- NiFe2O2F4 (C2/m): PBE mass per unit volume 4.57 g/cm^3, energy above the convex hull of competing phases 119 meV per atom, cohesive energy E_c 4.44 eV atom⁻¹